When a C-for-P substitution (CP) (site 3 of 6) in InAl5P6 (space group P3m1, No. 156) (4.17% C-doped) is calculated with PW91 (remark: doubtful: the moment doesn't fit the electron count, so bands are partly filled on this k-mesh), the calculated largest energy gap near the Fermi level is 1.087 eV and the calculated highest occupied to lowest unoccupied eigenvalue gap is 0.000 eV.
We ran GGA-PBE on MgCdZnO3 (space group P3m1, No. 156) and found that its a-axis length is 3.141 Å and its cell length c is 7.807 Å.
When H substituting for O (3-fold site) in monoclinic HfO2 (space group P21/c) (1 in 16) is calculated with SevenNet-l3i5 (machine-learned potential), the ΔE_sub is 5.47 eV.
When neutral Mo on the W site (MoW) in ordered W0.5Mo0.5Si2 (space group Cmme, No. 67) (36 atoms per supercell) is calculated with GGA-PBE, the density of states within about 0.4 eV of the Fermi energy is 0.118 states/eV per atom.